Calculated properties

Crystal; Space group; Functional; Wavenumber of the lowest-lying optical phonon at the Brillouin zone centre (negative if imaginary) [cm-1]
Pt2CuZn; I4/mmm, No. 139; PET-MAD-S 1.6 (machine-learned potential); 95.89
ScMo5; C2/m, No. 12; MACE-MPA-0 (machine-learned potential); 118.8
Ti4PdS8; I-4m2, No. 119; PBEsol; 101.3
MgPd6Ag5; Cmmm, No. 65; PBEsol; 97.26
CoNi2Ga6; P-3m1, No. 164; PBEsol; 55.11
BaHfAu2Ga2; P-6m2, No. 187; PET-OMAD-S (machine-learned potential); 59.08
Nb5Ru3; P4/mmm, No. 123; PET-OMAD-S (machine-learned potential); 66.05
CaLa4Zn5; P4/mmm; PBEsol; 38.73